Simulation summary

gaseous RhI2⁺ (triplet, rearranged, cation of: rhodium diiodide) was studied in ωB97X-D3(BJ), where its minimum Rh-I distance equals 2.653 Å and its iodine–rhodium–iodine angle equals 61 °.